First-principles data

Pt4Si (P4/nmm), (100) surface, 7.9 Å film; HSEsol; workfunction: 5.4 eV
Pb₂FeNbO₆ (I4/mmm), bismuth on the lead site (Bi_{Pb}), 1 in every 6 substituted; PBEsol (remark: not the ground state); electronic DOS in a window of about ±0.4 eV centered on the Fermi energy: 0.213 states/eV per atom; spin polarisation near the Fermi level: -72.78 %; total magnetic moment per cell: 14 μ_B; largest single-site spin moment (m_max): 3.782 μ_B
Li2AgAsS4 (I-42m), (100) surface, 8.3 Å film; PBEsol; theoretical bandgap energy: 0.8 eV
Y₃Zn₂Si₄ (C2/m), (110) slab, 11.3 Å thin film; optB88-vdW; theoretical bandgap energy: 0.0 eV
CaHgSn, thin film exposing the (101̄0) face, ~8 Å thick, outermost Hg replaced by Ag; PBEsol; workfunction: 4.3 eV
TaTi₇N₄ (C2/m), widely separated impurity pair; r²SCAN; electronic DOS in a window of about ±0.4 eV centered on the Fermi energy: 0.458 states/eV per atom
CaAg₂GeSi (I4mm); r²SCAN; cell length a: 4.282 Å; unit cell dimension c: 10.73 Å
Sr₂Cu₂ZrSe₅ (C2/m), neutral copper vacancy (V_{Cu}), 30-atom simulation cell; r²SCAN; mean radial displacement of the defect's first coordination shell (positive outward): -0.031 Å; maximum atomic displacement in the host lattice: 0.122 Å